Simulation summary

* Sc2YAl2N5 (R3m), (0001) in-plane biaxial strain of -1.5%: PET-OMat-S+D3(BJ) (machine-learned potential) volume per atom 10 A^3/atom
* KCaI3 (R-3): r2SCAN volume per atom 45 A^3/atom
* InAlSb2 (R3m), (0001) in-plane biaxial strain of -1.5%: r2SCAN volume per atom 32 A^3/atom
* Na2CdSiS2Se2 (Fmm2): PET-OMAD-S (machine-learned potential) volume per atom 26 A^3/atom
* Cu2CrGaO4 (C2/m): PBEsol volume per atom 11 A^3/atom
* MgSF (C2/m): SevenNet-0 (machine-learned potential) volume per atom 17 A^3/atom
* Ta4Nb2C3 (P31m): SevenNet-l3i5 (machine-learned potential) volume per atom 14 A^3/atom
* In2S2Se (Cc): r2SCAN+SOC volume per atom 28 A^3/atom
* NaZnP (P4/nmm): PBEsol volume per atom 18 A^3/atom
* SrBiS2Cl (C2/m): r2SCAN volume per atom 29 A^3/atom
* LuTaN2 (P63/mmc): HSE06 volume per atom 12 A^3/atom
* Ge4MgSSe4 (R3m): HISS (remark: doubtful: it relaxed to a cell whose proportions differ from the given one's by over 8%) volume per atom 23 A^3/atom
* HfFeNiSi2 (I-4m2): PBEsol volume per atom 13 A^3/atom
* MoSiB4 (Immm): PET-OMat-S (machine-learned potential) volume per atom 9 A^3/atom
* CaAg2SiSeS3 (P1): MACE-MPA-0 (machine-learned potential) (remark: doubtful: it relaxed to a cell whose proportions differ from the given one's by over 8%) volume per atom 22 A^3/atom
* WNb5 (Cmmm): HSE06 volume per atom 17 A^3/atom
* Li3YP2 (P-3m1): PBEsol volume per atom 16 A^3/atom
* Sc2ZrAgCu2Al3 (Amm2): PET-OMat-S (machine-learned potential) volume per atom 18 A^3/atom
* MoAsP (C2/m): LDA volume per atom 15 A^3/atom
* BeZnGe2As4 (I-4): PET-OMat-S (machine-learned potential) volume per atom 22 A^3/atom
* RuRh3 (P-6m2): SevenNet-0 (machine-learned potential) volume per atom 14 A^3/atom
* K3Sc3TeSe5 (Cm): TM volume per atom 27 A^3/atom
* Mg3Cu2In (P4/mmm): PBEsol volume per atom 18 A^3/atom
* SrCaBr2 (R-3m), -1.5% uniaxial deformation along [1-100]: BLYP volume per atom 41 A^3/atom